Calculated properties

| compound | method | shortest distance to an Pt atom at the bottom of the step [Å] | q_Bader at the step foot [e] | Hirshfeld spin moment, absolute value, at the step's foot [μ_B] |
|---|---|---|---|---|
| Co adatom at a close-packed Pt(100) step | r2SCAN+rVV10 | 2.47 | 0.69 | 2.45 |